Calculated properties

| Compound | Symmetry | System | Functional | Remark | Result |
|---|---|---|---|---|---|
| Hf2VRu | P4/mmm, no. 123 | - | HSE06 | not the ground state; doubtful: it includes the strain energy of another functional's geometry | energy of formation -0.61 eV per atom |
| montroydite (HgO) | - | +2% biaxial strain in the (001) plane, other dimensions held | HSE06+D3 | - | calculated smallest direct gap 2.988 eV; mean in-plane stress, positive in tension 1.786 GPa |